clean (001) surface of C54-type TiSi2, butanal adsorbed, supercell area of 1.57 nm² / transition-state theory on optB88-vdW//r2SCAN+rVV10 (remark: not checked against measurements; the adsorbed molecule has a nearly broken bond; the slab has a lower form) / Arrhenius activation energy of molecular desorption (250 °C): 2.24 eV / log10 of the rate constant of molecular desorption in s⁻¹ (150 °C): -7.9 / log10 of the rate constant of molecular desorption in s⁻¹ (250 °C): -2.8 / log10 of the rate constant of molecular desorption in s⁻¹ (350 °C): 0.7 / log10 of the rate constant of molecular desorption in s⁻¹ (450 °C): 3.1
clean Pt(111), RuO4 adsorbed, supercell area of 1.07 nm² / optB88-vdW//r2SCAN+rVV10 (remark: not checked against measurements; a structure isn't fully relaxed; its electronic state is in doubt) / molecular adsorption energy (negative if bound): -1.82 eV
(01-12) facet of InF3, reaction In(NMe2)2* + F* + Ga(NMe2)3(g) → In(NMe2)3* + GaF(NMe2)2(g) at a top In atom (originally bonded to 6 F), cell area 1.17 nm² / rev-vdW-DF2//r2SCAN+rVV10 (remark: not checked against measurements; a state may be metastable) / reaction energy of the ligand's uptake: -0.09 eV
bare amorphous InGaZnO4, surface Zn atom (bonded to 3 O, and to Cl of the adsorbate; 1.6 Å below the adsorbate-free surface's top heavy atom) beside intact adsorbed TaCl5, coverage 0.86 per nm² / PBEsol ΔSCF on r2SCAN+rVV10 geometries (remark: its lab check passed, but had no case like this; one small patch, and a learned potential made the glass; partly dissociated, with a bond stretched by over 18%; a bond of the surface opens) / core-level Zn 2p3/2 binding-energy shift (relative to the substrate's own line): 0.23 eV
the reaction BH2* → BH* + H* on Cu(111) / harmonic transition-state theory on RPBE//rev-vdW-DF2 / log10 of the forward rate constant in s⁻¹ (200 °C): 8.0 / log10 of the forward rate constant in s⁻¹ (300 °C): 8.9 / log10 of the forward rate constant in s⁻¹ (400 °C): 9.5 / log10 of the backward rate constant in s⁻¹ (300 °C, per site at unit coverages): 11.0
gas-phase dissociation Rh(thd)(CO)⁺ → Rh(thd)⁺ + CO, thd: 2,2,6,6-tetramethyl-3,5-heptanedionato / ωB97M-V//ωB97X-D3(BJ) (remark: not checked against measurements) / dissociation energy at 0 K: 1.53 eV
the gas-phase ligand exchange Ir(acac)(CO)2 + SiH3N(CH3)2 → Ir(N(CH3)2)(CO)2 + SiH3OC(CH3)(CHC(CH3)(O)), acac: acetylacetonate / ωB97M-V//ωB97X-D3(BJ) (remark: not checked against measurements; a far lower saddle may exist) / transition-state enthalpy at 298 K (relative to the separated reactants, singlet path, step 1 of 2): 28.6 kJ/mol
OH-terminated amorphous Ta2O5 (4.7 OH nm⁻²), Hf(NO3)4 adsorbed, supercell area of 1.27 nm² / HSE06-D3(BJ)//r2SCAN+rVV10 (remark: not checked against measurements; one patch of a glass that a learned potential made; the slab has a lower form) / molecular adsorption energy (negative if bound): -2.49 eV
substitution of NH2OH for H2O in aqueous [Cu(NH2OH)(H2O)5]²⁺ to form [Cu(NH2OH)2(H2O)4]²⁺, ligand, in any protonation state: hydroxylamine / r2SCAN-D4/SMD//B3LYP-D4 with 12 explicit outer waters (remark: the same calculation in ωB97M-V/SMD missed its lab check; the method's mean absolute error on like measurements is 1.9 log units) / log10 of the binding constant at 25 °C: 4.0
gas-phase reaction CuF → Cu + F / PBE0-D3(BJ) / Cu-F distance to the leaving ligand in the reactant: 1.744 Å / total Wiberg-Mayer bond order to the leaving ligand: 0.54 / relaxed force constant of the bond that breaks: 330 N/m / Bader charge on the leaving ligand in the reactant: -0.69 e / electronic dissociation energy to unrelaxed fragments: 389 kJ/mol
amorphous In-Ga-Zn oxide (In:Ga:Zn = 2:1:2), O atom (bonded to 2 In, 1 Ga and 1 Zn; 2.53 Å from the defect) at an O vacancy (charge 0; the missing O was bonded to 2 In, 1 Ga and 1 Zn; nearest metals Zn at 1.5 Å, In at 1.9 Å, Ga at 2.5 Å, In at 2.6 Å and Zn at 3.1 Å) / LAK on r2SCAN geometries (remark: such values missed their lab check; a learned potential made the glass; the sign means little, as η is near 1) / quadrupole coupling C_Q of ¹⁷O: 3.22 MHz
the gas-phase dissociation BiMe3 → BiMe2 + CH3 / ωB97M-V//ωB97X-D3(BJ) (remark: not checked against measurements) / bond dissociation energy at 0 K: 2.18 eV
LaF3(0001), reaction La(OCH3)* + F* + CH3OH(g) → La(OCH3)2* + HF(g) at a top La atom (originally bonded to 9 F), 1.33 nm² cell / ωB97M-V//r2SCAN+rVV10 (remark: not checked against measurements) / reaction energy of the ligand's uptake: 0.51 eV
substitutional Ge at a lattice site 4.6 Å below the stepped Ir(211) surface / RPBE on rescaled rev-vdW-DF2 geometries (remark: the same calculation in rev-vdW-DF2 missed its lab check on pure metals) / substitution energy (Ge taken from solid Ge, Ir returned to solid Ir): 0.59 eV
PtCuAsS2 [Cmc21], relaxed using the r2SCAN functional, a the shortest axis and b the longest / r2SCAN with spin–orbit coupling + Boltzmann transport with a constant relaxation time (remark: the same calculation in r2SCAN missed its lab check on Hall coefficients for a constant mean free path; its Fermi surface is small, so slight doping could change this greatly; it has a gap, or nearly one, in some functional, so may be no metal) / ordinary weak-field Hall coefficient at 295 K (negative if electron-like) (field along a): -519 ×10⁻¹⁰ m³/C / ordinary weak-field Hall coefficient at 295 K (negative if electron-like) (field along b): -213 ×10⁻¹⁰ m³/C / ordinary weak-field Hall coefficient at 295 K (negative if electron-like) (field along c): -147 ×10⁻¹⁰ m³/C / ordinary weak-field Hall coefficient at 295 K (negative if electron-like) (averaged over directions): -293 ×10⁻¹⁰ m³/C
amorphous 1:2:1 indium-gallium-zinc oxide, Ga atom (neighbours O at 1.83, 1.85 and 1.89 Å; H at 1.60 Å; nearest metal Ga at 3.17 Å; 1.6 Å from the defect) at an O vacancy holding one H (charge 0; as H on metal; the missing O was bonded to 1 In, 2 Ga and 1 Zn; nearest metals Ga at 1.7 Å, In at 1.8 Å, Ga at 2.1 Å, Zn at 2.6 Å and Zn at 3.6 Å) / HSE06 on r2SCAN geometries (remark: a learned potential made the glass; this form is never the stable one in HSE06) / net s spin on the atom (in its PAW sphere): 0.026 electrons / net p spin on the atom (in its PAW sphere): 0.039 electrons / net d spin on the atom (in its PAW sphere): 0.005 electrons
sinoite (Si2N2O), Al_Si, charge +1, spin 1, about C1 symmetry, nucleus: O with 2 Si at 1.60 to 1.64 Å, 2.65 Å from the atom with the most spin, mean of 2 alike / DFT-HSE06 / net p spin on the atom (in its PAW sphere): 0.025 electrons
α-cristobalite SiO2(101) with 4.9 single silanols per nm², band of the O-H stretch of weakly hydrogen-bonded OH bonded to Si (one mode per cell) at the reacting site after the step O-H* + GaMe3 → O-GaMe2* + CH4, 1.6 nm² cell / DFT-PBEsol (remark: not checked against measurements; the product may have lower forms) / infrared intensity (per cell, field normal to the surface): 3.0 km/mol
In2O3 (Ia-3) doped with fluorine to 9.5×10²⁰ cm⁻³ (2.08% of the oxygen sites), without spin-orbit coupling, periodic arrangement of neutral dopant atoms, undoped bulk r2SCAN cell dimensions / LAK on r2SCAN geometries (remark: not checked against measurements) / Fermi level above the conduction band edge: 1.163 eV
a shorted capacitor of tetragonal (P4mm) PbTiO3 (001) between Pd(001) electrodes, 17 cation planes thick, ending in TiO2, fcc Pd strained to fit the film, abrupt single-domain model / LDA on r2SCAN+rVV10 geometries (remark: the same calculation in r2SCAN+rVV10 missed its lab check; carriers spilled into the film in r2SCAN+rVV10, so barriers and fields reflect a pinned band edge, not the interface; includes any change in the interface's bonding) / change in the electron barrier on polarization switching (pointing away from the electrode minus toward it): 0.98 eV
Ti2N [P42/mnm], Sn hopping between interstitial positions / DFT-r2SCAN / magnetic moment of Sn (in the lowest state): 0.0 μB / relaxation volume (in the lowest state): 21.3 Å³ / shortest Sn-Ti distance (in the lowest state): 2.38 Å / shortest Sn-N distance (in the lowest state): 2.80 Å
gaseous GaCl3(py), name: trichloro(pyridine)gallium / ωB97M-V//ωB97X-D3(BJ) / change in the cation's energy on relaxing from the neutral's geometry: -0.94 eV / change in the anion's energy on relaxing from the neutral's geometry: -0.40 eV
clean Ta(110), ordered monolayer of the phosphonic acid C12H27O3P (R-PO(OH)2 → RPO3H* + ½ H2, R = dodecyl), 3.72 molecules per square nanometre, with 2 in the computational cell / rev-vdW-DF2 / number of gauche bonds in the tails: 0 per cell / mean number of bonds to the surface: 2.5 per molecule / mean bond length from the molecule's O to the surface's Ta: 2.21 Å
clean Mo(110), reaction MoO2Br2 → MoBr* + O* + O* + Br* (in which further bonds part too), supercell area of 1.12 nm² / optB88-vdW//r2SCAN+rVV10 (remark: not checked against measurements; other bonds change too) / reaction energy (from the separated reactants to the adsorbed products, with the surface annealed): -5.91 eV